Calculations on the reaction O-H* + O-Si(SiCl3)Cl2* → (O)2Si(SiCl3)Cl* + HCl (later ligand exchange; following O-H* + Si2Cl6 → O-Si(SiCl3)Cl2* + HCl; the grafted Si is bonded to one O of the surface; SiCl3 = trichlorosilyl) on Si(100)-(2×1):OH,H with one OH and one H per dimer and the OH groups aligned along one side of the row (1.18 nm² surface cell) with r2SCAN+rVV10 (remark: may be largely strain) yield a new Si-O bond length in the product of 1.63 Å.

Calculations on the etch step (*O)2SiF2 + MeOH(g) → (*O)SiF2(OCH3) + *OH (MeOH breaking the Si-O back bond; once the site has reacted with 1 HF) on amorphous SiO$_2$ with a surface OH concentration of 4.1 × 10¹⁴ cm⁻² (1.45 nm² slab cell, reaction at the Si with starting bonds of 1.57 and 1.58 Å to F and 1.59 and 1.61 Å to O, of which the 1.61 Å one is cleaved) with r2SCAN+rVV10 (remark: one patch of a glass that a learned potential made; one site of one small amorphous model; the surface is metastable, as it has a lower form) yield a newly formed Si–O bond distance in the product state of 1.61 Å and a newly formed O–H bond distance in the product state of 0.97 Å.

With r2SCAN+rVV10, we obtain for the etch step (*N)2(*NH)Si(NH2) + H2O(g) → (*N)(*NH)Si(NH2)(OH) + *NH (H2O breaking the Si-N back bond (to *N)) on non-crystalline Si$_3$N$_4$ with surface concentrations [NH$_2$] = 4.3 nm⁻² and [NH] = 4.3 nm⁻² (Si site with initial Si-N bond lengths of 1.71, 1.71, 1.81 and 1.85 Å, cleavage of the 1.85 Å bond, 1.16 nm² surface cell) (remark: its edge-sharing tetrahedra may be unusually reactive; one patch of a glass that a learned potential made; one site of one small amorphous model; the surface is metastable, as it has a lower form) a newly formed Si–O bond distance in the product state of 1.63 Å and a newly formed N–H bond distance in the product state of 1.02 Å.

Calculations on the reaction O-H* + SiMe3(NMe2) → O-SiMe3* + HNMe2 (first ligand exchange) on hydroxyl-terminated α-Al$_2$O$_3$(0001), 15.3 bridging OH per nm² (1.37 nm² surface cell) with r2SCAN+rVV10 yield a new Si-O bond length in the product of 1.66 Å.